formula, system, theory, remark, ΔE_ads for the molecularly adsorbed state (negative = stable) [eV]
pristine Ru(0001), "trimethylaluminium adsorbed on a full inhibitor layer of acetic acid (bound by AcOH → C2H3O2* + ½ H2; 7.6 per nm²), less one molecule per cell,, 1.57 nm² cell", optB88-vdW//r2SCAN+rVV10, "not checked against measurements; the inhibitors move aside, over an unknown barrier", -0.75
a-Si3N4 with an areal density of 4.3 per nm² for NH2 and 4.3 per nm² for NH, "bis(ethylcyclopentadienyl)ruthenium adsorbed on a full inhibitor layer of CF3COOH (bound by CF3COOH + NH2* → C2O2F3* + NH3; 3.4 per nm²), less one molecule per cell,, 1.16 nm² cell", rev-vdW-DF2//r2SCAN+rVV10, not checked against measurements; one patch of a glass that a learned potential made; the slab has a lower form, -0.74
a-TiO2 (4.1 OH/nm²), "tetrakis(dimethylamido)titanium adsorbed on a full inhibitor layer of butanethiol (bound by BuSH + OH* → C4H9S* + H2O; 2.7 per nm²), 1.46 nm² cell", HSE06-D3(BJ)//r2SCAN+rVV10, not checked against measurements; one patch of a glass that a learned potential made, -1.61
clean TiN(100) surface, "chlorotrimethylsilane adsorbed, 1.16 nm² cell", optB88-vdW//r2SCAN+rVV10, not checked against measurements; its electronic state is in doubt, -0.71
a-HfO2 (6.7 OH/nm²), "H2O adsorbed on a full inhibitor layer of ethanol (bound by EtOH + OH* → C2H5O* + H2O; 5.9 per nm²), 1.19 nm² cell", ωB97M-V//r2SCAN+rVV10, r2SCAN+rVV10 missed its lab check on layers' densities and losses; one patch of a glass that a learned potential made; the reference surface relaxed to a lower form, -1.13
pristine W(110), "tetrakis(ethylmethylamido)hafnium adsorbed on a full inhibitor layer of acetylacetone (enol) (bound by Hacac → C5H7O2* + ½ H2; 2.7 per nm²), 1.48 nm² cell", optB88-vdW//r2SCAN+rVV10, not checked against measurements, -1.09
a-SiO2 (4.1 OH/nm²), "tetraisopropoxohafnium adsorbed on a full inhibitor layer of acetic acid (bound by AcOH + OH* → C2H3O2* + H2O; 3.4 per nm²), less one molecule per cell,, 1.45 nm² cell", rev-vdW-DF2//r2SCAN+rVV10, not checked against measurements; one patch of a glass that a learned potential made; the slab has a lower form, -1.44
"Al2O3 (amorphous, bare surface)", "MoCl5 adsorbed, 1.11 nm² cell", HSE06-D3(BJ)//r2SCAN+rVV10, not checked against measurements; one patch of a glass that a learned potential made; the adsorbed molecule has a nearly broken bond, -3.01
pristine Cu(111), "tetrakis(ethylmethylamido)hafnium adsorbed on a full inhibitor layer of 3-hexyne (bound by hexyne → C6H9* + ½ H2; 2.7 per nm²), 1.48 nm² cell", r2SCAN+rVV10, not checked against measurements, -0.81
buckled-dimer p(2×2) phase of the clean Si0.5Ge0.5 (100) face, "methylsilane adsorbed, 1.22 nm² cell", r2SCAN+rVV10, not checked against measurements; one random arrangement of the alloy, -0.61
pristine Mo(110), "MoCl5 adsorbed on a full inhibitor layer of trimethoxy(phenyl)silane (bound by SiPh(OMe)3 → SiC9H13O3* + ½ H2; 1.3 per nm²), less one molecule per cell,, 1.54 nm² cell", r2SCAN+rVV10, "not checked against measurements; a better pose may have been missed; the adsorbed precursor is ionized, so this holds only at about one per cell", -1.32
"amorphous WO3 surface bearing 4.1 OH groups per square nanometer, a model of the native oxide on W metal", "tetrakis(tert-butoxo)hafnium adsorbed, 1.46 nm² cell", HSE06-D3(BJ)//r2SCAN+rVV10, not checked against measurements; one patch of a glass that a learned potential made, -1.39